{"compound": "La2Cu3Al", "space_group": "P6_3/mmc, no. 194", "method": "r²SCAN", "nearest neighbours (Cu–Al) [Å]": 2.60, "nearest neighbours (La–Cu) [Å]": 3.05}
{"compound": "Sc2MnPt3Si4", "space_group": "P-4m2, no. 115", "method": "r²SCAN", "nearest neighbours (Pt–Si) [Å]": 2.35, "nearest neighbours (Mn–Si) [Å]": 2.47, "nearest neighbours (Sc–Si) [Å]": 2.90}
{"compound": "Zn2Ga3Al7", "space_group": "P2/m", "method": "r²SCAN", "nearest neighbours (Al–Al) [Å]": 2.57, "nearest neighbours (Ga–Al) [Å]": 2.65, "nearest neighbours (Zn–Al) [Å]": 2.76}
{"compound": "Fr4CdBi2", "space_group": "R-3m", "method": "r²SCAN+rVV10", "nearest neighbours (Cd–Bi) [Å]": 2.73, "nearest neighbours (Fr–Bi) [Å]": 3.89, "nearest neighbours (Fr–Cd) [Å]": 4.07}
{"compound": "(NH4)2Zn(H2P2O7)2·2H2O", "space_group": "P-1", "method": "r²SCAN+rVV10", "nearest neighbours (H–O) [Å]": 0.98, "nearest neighbours (N–H) [Å]": 1.03, "nearest neighbours (P–O) [Å]": 1.50, "nearest neighbours (Zn–O) [Å]": 2.06}
{"compound": "AgHgAt2", "space_group": "P-1", "method": "r²SCAN+rVV10", "nearest neighbours (Hg–Hg) [Å]": 2.61, "nearest neighbours (Hg–At) [Å]": 2.81, "nearest neighbours (Ag–Ag) [Å]": 2.87, "nearest neighbours (Ag–At) [Å]": 2.93}
{"compound": "YRh", "space_group": "Cmcm, no. 63", "method": "r²SCAN", "nearest neighbours (Rh–Rh) [Å]": 2.74, "nearest neighbours (Y–Rh) [Å]": 2.89}
{"compound": "AcHS", "space_group": "P6_3/mmc, no. 194", "method": "r²SCAN", "nearest neighbours (Ac–H) [Å]": 2.44, "nearest neighbours (Ac–S) [Å]": 3.14}